Calculations on an unsupported Ø 0.47 nm nanowire with [100] axial orientation, made of cubic ScAl (Pm-3m, cubic) (periodic Al2Sc cell of 3 atoms, current parallel to the wire, at 300 K) with r²SCAN (remark: not checked against measurements; the relaxation wasn't fully converged; magnetic here, unlike the bulk, perhaps spuriously) yield a Sharvin conductance at a Fermi-level offset of -0.2 eV of 2.34 G₀, a Sharvin conductance at a Fermi-level offset of -0.1 eV of 2.50 G₀, a Sharvin conductance at a Fermi-level offset of +0.1 eV of 2.50 G₀ and a Sharvin conductance at a Fermi-level offset of +0.2 eV of 2.47 G₀.